DFT results

Within r2SCAN ΔSCF on r2SCAN+rVV10 geometries, an F atom (in F4Mo; bonded to Mo, and to Al of the surface; one of 3 alike) of reacted MoF6 (split into F4Mo (on Al) and 2 × F (on Al)) on clean Al(111) surface (adsorbate coverage of 0.91 per nm²) (remark: its lab check passed, but had no case like this; other products may be lower) is found to have an EB(F 1s) (EF = 0, calibrated to one experimental line) of 685.12 eV.